Computed values

Within r²SCAN+rVV10, BO$_{4}$Pa in C2/m is found to have a crystal density of 5.88 g cm⁻³ and a cohesive energy of 7.27 eV/atom.
Within r2SCAN meta-GGA, Sc8C4S2IBr in Pmm2 is found to have a crystal density of 4.22 g cm⁻³, an energy relative to competing phases of 21 meV per atom, a cohesive energy of 5.75 eV/atom and a total density of states (TDOS) at E$_{F}$ of 0.38 per eV per atom.
Within r2SCAN meta-GGA, Cs$_{2}$Cu$_{2}$SnS$_{4}$ (cesium copper tin sulfide) in Fddd is found to have a crystal density of 3.95 g cm⁻³, an energy relative to competing phases of 8 meV per atom and a cohesive energy of 3.54 eV/atom.
Au$_{2}$C$_{2}$SbTi$_{3}$ in R3m was studied in r2SCAN meta-GGA, where its crystal density equals 9.47 g cm⁻³, its energy relative to competing phases equals 37 meV per atom, its cohesive energy equals 5.48 eV/atom and its total density of states (TDOS) at E$_{F}$ equals 0.34 per eV per atom.
CaNb$_{4}$O$_{11}$ (calcium niobium oxide) in P6$_{3}$22 was studied in r2SCAN meta-GGA, where its crystal density equals 4.72 g cm⁻³, its energy relative to competing phases equals 2 meV per atom and its cohesive energy equals 6.71 eV/atom.
As$_{3}$GeIr$_{4}$ in Pm was studied in r2SCAN meta-GGA, where its crystal density equals 13.95 g cm⁻³, its energy relative to competing phases equals 120 meV per atom, its cohesive energy equals 5.38 eV/atom and its total density of states (TDOS) at E$_{F}$ equals 0.20 per eV per atom.
S$_{3}$ScSeSiTl in P2$_{1}$ was studied in r2SCAN meta-GGA, where its crystal density equals 4.47 g cm⁻³, its energy relative to competing phases equals 23 meV per atom and its cohesive energy equals 4.36 eV/atom.
Ag$_{4}$Ge$_{3}$Te$_{8}$Ti in R$\bar{3}$m was studied in r2SCAN meta-GGA, where its crystal density equals 7.03 g cm⁻³, its energy relative to competing phases equals 72 meV per atom, its cohesive energy equals 3.03 eV/atom and its total density of states (TDOS) at E$_{F}$ equals 0.38 per eV per atom.